Simulation summary

crystal; symmetry; functional; total DOS at the Fermi energy calculated with SOC [per eV per atom]
Sr3Au2Zn2Sb4; P-3m1; r2SCAN+rVV10; 0.04